Simulation summary

Within HSE06@PBE, Sb substituting for Se in tetragonal Mg3SSe2 [I-4m2] (with 10% antimony) is found to have a calculated max. energy gap near E_F of 1.489 eV, a calculated energy of the lowest unoccupied state relative to the highest occupied state of 1.158 eV, a net μ_spin per cell of 1 μ_B and a maximum local spin moment of 0.245 μ_B. A (111) film of Ni (about 10 Å thick) was studied in DFT-PBE, where its cell length a equals 2.488 Å, its average nearest-neighbor distance ⟨d_NN⟩ equals 2.471 Å and its height difference Δz between the highest and lowest atoms equals 8.070 Å. Within DFT-PBEsol, a (0001) thin film of NbSi2 (≈9 Å thick, Nb → Ta substitution at the outermost Nb sites) is found to have an E_vac − E_F of 4.22 eV. Within DFT-r2SCAN, wurtzite-stannite Cu2MnSiS4 is found to have a net magnetic moment μ of 0.62 μB per atom. Measurements on Fe (δ, Im-3m) find a mean surface energy of 2.22 J/m² (high temperature, near melting point). The (110) surface of alpha-Fe (film 3.9 angstroms in thickness) was studied in MEAM (force field), where its γ_surf equals 2.34 J m⁻². The (100) surface of orthorhombic InGaAsSb [Pmm2] (film 19.7 angstroms in thickness) was studied in DFT (LDA), where its EA equals 4.68 eV. orthorhombic SnMgO2 [Aem2] was studied in GLLB-SC (remark: doubtful), where its harmonic mean of the directional hole effective masses equals 1.466 m₀. A neutral Zr vacancy (15-fold site) in orthorhombic Zr3AlN [Cmcm] (30 atoms/cell) was studied in DFT-PBE, where its largest atomic shift in the host crystal equals 0.139 Å.